tetragonal (P42/nmc) ZrO2 with Ca on 3.12% of the cation sites and compensating vacancies on 1.56% of the O sites, clamped to the polar phase's (001) plane at -3% biaxial strain, in its own lowest orientation, one quasi-random Zr31CaO63 cell by r²SCAN+rVV10 (remark: this method missed its lab check) => energy relative to the polar orthorhombic Pca2_1 film -19.8 meV per formula unit
Mo3Al in Pm-3n, F interstitial defect (F_i), under 1 bar each of HF and H2, if no compound forms by PBEsol on rescaled r²SCAN geometries (remark: not checked against measurements) => log₁₀ ceq (dissolved F atoms per host atom, T = 100 °C) -59.7, log₁₀ ceq (dissolved F atoms per host atom, T = 400 °C) -35.0, log₁₀ ceq (dissolved F atoms per host atom, T = 800 °C) -23.5
the reaction NH2* → NH* + H* on Al-terminated θ-CuAl2(001) by rev-vdW-DF2 => length of the breaking N-H bond in the transition state 1.56 Å, rigid-slab imaginary frequency at the first-order saddle point, given as a positive number 1279 cm-1, net adsorbate charge at the transition state from Bader analysis -1.68 e, ZPE correction to the forward barrier -0.23 eV
Cu2O(100) slab with 5.6 bridge-bonded OH per nm² (native Cu oxide model), inhibitor layer of butanethiol (bound by BuSH + OH* → C4H9S* + H2O), 1.43 nm² cell, 0.7 molecules per nm² by r²SCAN+rVV10 => mean surface-adsorbate S-Cu bond length 2.14 Å, mean charge of a molecule's largest adsorbed fragment from Bader analysis -0.36 e, inhibitor-induced change in the dipole moment of the cell, relative to the uninhibited surface, positive if its positive end points away from the surface 0.04 e Å
Pca2_1 HfO2 (010) slab in vacuum (3 cation layers), polar axis c, bare by r²SCAN+rVV10 (remark: not checked against measurements; it may have no barrier to the lower form; only metastable) => average cation Bader charge in cation layer 1 (counted from the surface with the higher vacuum level) 2.57 e, average cation Bader charge in cation layer 2 (counted from the surface with the higher vacuum level) 2.65 e, average cation Bader charge in cation layer 3 (counted from the surface with the higher vacuum level) 2.57 e
polar orthorhombic (Pca21) Hf0.5Zr0.5O2 with Y on 6.25% of the cation sites and compensating vacancies on 1.56% of the O sites, (001) film at +2% biaxial strain, one quasi-random Hf15Zr15Y2O63 cell, lowest unconstrained path found for polarization reversal in 32 formula units by DFT (LDA) (remark: not checked against measurements; the path passes a structure below both polar states; may be too low; its saddle is one of uniform reversal) => barrier height for polarization switching 17.0 meV per formula unit
gaseous CF3I⁻, doublet, anion of: trifluoroiodomethane by ωB97X-D3(BJ) => center–ligand internuclear distance R(C–F) 1.357 Å, interatomic distance d(C-I) 2.810 Å, θ(F–C–F) 106 deg, smallest F–C–I bond angle 112 deg, maximum bond angle θ(F-C-I) 113 deg
C_S defect in a free-standing 2H-MoS2 monolayer by r²SCAN+rVV10 (remark: such values missed their lab check) => charge-state transition level (-/0) referenced to the VBM 1.29 eV, charge-state transition level (-/0) under the CBM 0.48 eV, (0/-1) charge transition level relative to the vacuum level -4.87 eV
TS2 (Si(OH)3-OSi(OH)3 + H2SO4, Si–O cleavage, SiO2 cluster model, aq.), 3 further explicit waters, etchant at 1 mol/L, its parts already together, associative path; at this point: H transfer by B3LYP-D4/C-PCM => Si–O distance to the leaving group 1.826 Å, unsigned wavenumber of the imaginary mode 555 cm-1
the reaction RuCp2* → Ru(cyclo[CCHCHCHCH])(Cp)* + H* on Ru(0001) by rev-vdW-DF2 => length of the breaking C-H bond in the transition state 1.50 Å, rigid-slab imaginary frequency at the first-order saddle point, given as a positive number 793 cm-1, net adsorbate charge at the transition state from Bader analysis -0.11 e, ZPE correction to the forward barrier -0.15 eV
gaseous GeOI2, name: diiodooxogermanium by PBE0-D3(BJ)//ωB97X-D3(BJ) (remark: not checked against measurements) => first adiabatic ionization energy 9.38 eV, EA (adiabatic) 2.75 eV
wet-chemical Si-Ge bond oxidation in SiGe (SiH2(GeH3)-GeH3 cluster) by aqueous H2O2 containing HCl, 3 further explicit waters, etchant at 1 mol/L, its parts already together, one-step oxidation by LC-ωPBE-D3(BJ)/SMD//B3LYP-D4 (remark: this method missed its lab check; the change with temperature is unreliable; ωB97M-V's barriers for Ge and SiGe are far above those from measured etch rates) => log10 k (Eyring, per bond, k in s⁻¹, 80 °C, 1 M preassociated etchant) -12.5
diamond cubic Si in Fd-3m, interstitial Ir, net spin 1 μB at charge 0 and 0 μB at charge -1 by DFT-r2SCAN (remark: such values missed their lab check) => Franck–Condon relaxation energy in charge state 0 after a vertical transition from charge state -1 0.13 eV, Huang–Rhys S of the final charge state 0 after a vertical transition at the geometry of charge state -1 13, effective vibrational energy ħΩ of the charge 0 state along the 0/-1 configuration coordinate 10 meV, Franck–Condon relaxation energy in charge state -1 after a vertical transition from charge state 0 0.16 eV, Huang–Rhys S of the final charge state -1 after a vertical transition at the geometry of charge state 0 17, effective vibrational energy ħΩ of the charge -1 state along the 0/-1 configuration coordinate 10 meV
electron-induced loss of a singly charged sulfur cation from gas-phase S3 leaving neutral S2 and 2 free electrons, parent molecule: trisulfur by r²SCAN-D4//ωB97X-D3(BJ) (remark: not checked against measurements) => thermodynamic threshold energy at 0 K 13.04 eV
gas-phase dissociative ionization e⁻ + WF6(NMe3) → WF6⁺ + NMe3 + 2 e⁻ by r²SCAN-D4//ωB97X-D3(BJ) (remark: not checked against measurements) => thermodynamic threshold energy at 0 K 14.22 eV
SiH2Br* dissociation to SiHBr* + H* at the (321) surface of molybdenum by optB88-vdW//rev-vdW-DF2 (remark: the same calculation in rev-vdW-DF2 missed its lab check; the saddle has no imaginary mode on a rigid slab) => barrier height from the adsorbed reactant to the transition state 0.00 eV
the gas-phase dissociative electron attachment e⁻ + Sb(OH)3 → Sb(OH)2 + OH⁻ by B2GP-PLYP-D3(BJ)//ωB97X-D3(BJ) (remark: not checked against measurements) => thermodynamic threshold energy at 0 K 2.08 eV
Ta in Im-3m, B atoms randomly occupying interstitial sites, 3.0 per 100 lattice sites by DFT-PBEsol => DOS at EF 1.2 states/(eV atom)
gaseous [Cu(iPr-amd)]2, name: (N,N'-diisopropylacetamidinato)copper dimer by binary-encounter-Bethe (BEB) theory on Hartree-Fock orbitals with an ωB97M-V threshold (remark: not checked against measurements; its ionization threshold is unsure; Hartree-Fock's electronic state may differ from DFT's) => total electron-impact ionization cross section at 50 eV 47.6 Å², total electron-impact ionization cross section at 70 eV 52.1 Å², total electron-impact ionization cross section at 100 eV 52.3 Å², total electron-impact ionization cross section at 200 eV 43.8 Å², total electron-impact ionization cross section at 500 eV 27.2 Å², total electron-impact ionization cross section at 1000 eV 16.9 Å²
cubic InP in F-43m, missing In atom (VIn), charge -2, spin 1/2, about C3v symmetry, nucleus: P with 3 In at 2.51 to 2.53 Å, 4.0 Å from the atom with the most spin, mean of 3 alike by r²SCAN on HSE06 geometries (remark: the isotropic part lacks core polarization) => isotropic ³¹P hyperfine coupling constant 48.2 MHz, ³¹P anisotropic hyperfine coupling constant b (A∥ = a + 2b) 6.43 MHz
SrIr2B2 in Fddd, r2SCAN structure, axes a < b < c by r²SCAN + Boltzmann transport with a constant mean free path (remark: this method missed its lab check; the mean Hall coefficient's sign depends on the scattering that is assumed; so anisotropic that a polycrystal's value can lie far from the mean) => ordinary low-field Hall coefficient RH for B ∥ a at 295 K (negative for electrons) 24.7 ×10⁻¹⁰ m³/C, ordinary low-field Hall coefficient RH for B ∥ b at 295 K (negative for electrons) 5.21 ×10⁻¹⁰ m³/C, normal Hall coefficient at 295 K in a weak magnetic field parallel to c (negative for n-type conduction) -9.60 ×10⁻¹⁰ m³/C, 295 K ordinary Hall coeff. (low field, avg. over directions, − for electrons, + for holes) 6.76 ×10⁻¹⁰ m³/C
initially bare Ni(100), after adsorbing 4.2 N per nm², reaction NH3(g) → N(surface) + 3/2 H2(g), 0.96 nm² cell by RPBE//r²SCAN+rVV10 (remark: r2SCAN+rVV10 missed its lab check; its electronic state is in doubt) => mean ΔE_rxn from zero up to this coverage 0.23 eV
gaseous SCl2, name: sulfur dichloride by ωB97M-V without VV10//ωB97X-D3(BJ) (remark: not checked against measurements) => average static electronic dipole polarizability 7.68 Å^3
a-SiO2 (4.1 OH/nm²), reaction O-H* + Ge2H6 → O-GeH2(GeH3)* + H2, 1.45 nm² cell, gas at 10 Pa by transition-state theory on ωB97M-V//r²SCAN+rVV10 (remark: r2SCAN+rVV10 missed its lab check on sticking probabilities; one patch of a glass that a learned potential made; the slab has a lower form) => Ea(from adsorbed state, 250 °C) in the Arrhenius rate law 1.77 eV, common logarithm of the forward reaction rate coefficient (per second, from the adsorbed state) at 250 °C -5.3, common logarithm of the rate coefficient for the reverse process (per second) at 250 °C -6.6, log10 γ (γ = reaction probability per collision) at 250 °C -16.5